the study of a defect (r2SCAN+rVV10, against HSE06's band edges) gives a H interstitial in BaSrScAlPo5 (#36) a defect's formation energy in mid-gap, under the growth that favours it of 1.70 eV and a formation energy of interstitial H⁺ at the valence-band top of 1.21 eV.